ordered In0.5Ga0.5S, neutral gallium vacancy in a sheet, 36-atom supercell; DFT (r2SCAN) (remark: doubtful); work function 6.42 eV
B2 RhAl in #221, (110) face, d_slab = 4.2 Å; DFT (r2SCAN); work function 4.84 eV
CoAg in R-3m, (10-10) surface, 4.7 Å film; DFT-PBE; work function 4.53 eV
Pt2Al3 in P-3m1, (10-10) surface, 7.3 Å film; r²SCAN+D3(BJ)-ATM; work function 4.75 eV
BaNiS2 in P4/nmm, (001) surface, 8.8 Å film; DFT (LDA); work function 4.10 eV
WSSe, sulfur-site chlorine in a sheet, substituted fraction x = 1/12; PW91 (remark: doubtful); work function 4.14 eV
CaHfPt2 in Amm2, (010) surface, 6.8 Å film; DFT (LDA); work function 3.61 eV
AuCd in #187, (11-20) face, d_slab = 7.6 Å; PBE+D3; work function 4.32 eV
Sn2PtSSe5, tin-site indium (next to 1 S and 5 Se) in a sheet, with 25% indium; DFT-PBE (remark: doubtful); work function 5.81 eV
TiCoNiAl in #99, (110) face, d_slab = 4.1 Å; DFT-PBEsol; work function 4.54 eV
ordered BiSbS1.5Te1.5, neutral tellurium vacancy (site 2 of 3) in a sheet, 20-atom supercell; DFT (r2SCAN) (remark: doubtful); work function 5.42 eV
HfMoN2 in #187, (11-20) face, d_slab = 10.8 Å; DFT-PBEsol; work function 3.21 eV